Computed values

When Ru migration by the vacancy mechanism in HfC [Fm-3m] (on C's site, paired with a vacancy of C) is calculated with RPBE on r2SCAN geometries (remark: not checked against measurements), the binding energy of the solute–vacancy pair (positive values mean binding) is 0.53 eV.